Simulation summary

formula & space group & functional & result \\
\hline
BrHKORb & P2$_{1}$/m & r²SCAN+rVV10 & distance to the convex hull 15 meV per atom; E$_{coh}$ 3.35 eV/atom; mass density 3.08 g/cm^3 \\
Ca2IrZn7 & P-4m2 & r²SCAN & Ca-3d N(E$_{F}$) per eV per Ca atom 0.43; Ir-5d N(E$_{F}$) per eV per Ir atom 0.49; Zn-3d N(E$_{F}$) per eV per Zn atom 0.008 \\
Sb$_{2}$TiV$_{5}$ & P$\bar{4}$m2 & r²SCAN & average volume per atom 15.2 Å^3/atom \\
Pd$_{8}$Pt & I4/mmm & r²SCAN & C11 285 GPa; C12 129 GPa; C13 168 GPa; C33 241 GPa; C44 80.8 GPa; C66 37.3 GPa \\